{"compound": "zinc-blende BP", "system": "Ru_B defect, q = +1", "method": "DFT-PBEsol", "remark": "from a small supercell, whose images affect the defect strongly", "distance from Ru to P (the 4 nearest P) [Å]": 2.18, "stretching force constant between Ru and P (the 4 nearest P) [eV/Å²]": 17.1}